| crystal | symmetry | functional | heat of formation [eV/atom] |
|---|---|---|---|
| AgCd2InSe4 | I-42m | optB88-vdW | -0.50 |